compound	space group	theory	remark	result
yttrium platinum zinc germanide Y3PtZn3Ge2	No. 189	r2SCAN	-	formation energy -0.89 eV per atom
Y-Cu-Zn compound YCuZn11	No. 12	r2SCAN	-	colour CIELAB (L*) 82; colour CIELAB (a*) 1; colour CIELAB (b*) -4; colour CIELAB (C*) 4
silver magnesium nickel fluoride Ag2MgNiF6	No. 225	r²SCAN+U	-	largest spin moment within a sphere 1.75 μB
thorium silicide Th3Si2	No. 127	r2SCAN	metallic, and in good metals electrons carry most of the heat	bulk over shear modulus 1.77; longitudinal sound speed 4.08 km/s; transverse sound speed 2.32 km/s; mean sound speed 2.57 km/s; Debye temperature 260 K; minimum lattice thermal conductivity 0.56 W/(m K)